When Sc5Zn4In (space group P4/mmm, tetragonal) is calculated with r2SCAN meta-GGA, the Fermi-level DOS projected onto Sc 3d orbitals (per eV per Sc atom) is 0.99, the Fermi-level DOS projected onto Zn 3d orbitals (per eV per Zn atom) is 0.018, the Fermi-level DOS projected onto In 5s orbitals (per eV per In atom) is 0.011 and the Fermi-level DOS projected onto In 5p orbitals (per eV per In atom) is 0.18. When Sc8CoAl2 (space group Immm) is calculated with r2SCAN meta-GGA, the mean Bader charge on scandium atoms is 1.08 e, the mean Bader charge on cobalt atoms is -3.34 e and the mean Bader charge on aluminum atoms is -2.66 e.